Calculated properties

Formula  System  Functional  Remark  Result
*CH3CH(CH3)OH → *CH3CH(CH2)OH + *H over Ni(111)  -  RPBE//rev-vdW-DF2  not checked against measurements  energy change of the surface reaction, each species adsorbed on its own 0.46 eV
CaMgSi2O6 glass  reaction Si-O + H2O → Si-OH + H-O of one molecule with one Si-O bond, local environment of one typical 1.59 Å bond: 4 O around the attacked Si, 1 Si and 2 Ca around the leaving O, whose remaining bonds make 129° and 130° with that bond  r2SCAN on r2SCAN+rVV10 geometries  the same calculation in r2SCAN+rVV10 missed its lab check on reaction energies; a learned potential made the glass; other bonds change too; the search is unsure in glasses with a metal; the attacked bond doesn't fully break  net reaction energy E_rxn (reference: molecule in vacuum and empty glass matrix, negative values favorable) 0.56 eV
reaction cyclo[C(CH3)(SiH)CHCHCHCH]* → (MeCp)* + SiH* on Sc/Si-terminated ScSi(010) (axes c < a < b)  -  r2SCAN+rVV10//rev-vdW-DF2  not checked against measurements; the program warned about an electronic state  energy change of the surface reaction, each species adsorbed on its own -1.76 eV
the reaction NO* → N* + O* on Mo(110)  -  r2SCAN+rVV10//rev-vdW-DF2  not checked against measurements  energy change of the surface reaction, each species adsorbed on its own -3.37 eV